Computed values

## Ag2Ga2SSe3 (space group C2, no. 5), vacancy on the sulfur sublattice
r²SCAN with HSE06 band edges results
emission linewidth at 300 K for hole capture by the -1 charge state: 0.26 eV

## wurtzite-derived Mg2SbN3 (space group Cmc21), Li on Mg's site
r²SCAN with HSE06 band edges results
remark: further charges may be stable
full width at half maximum of the emission band at 300 K for electron capture at charge 0: 0.49 eV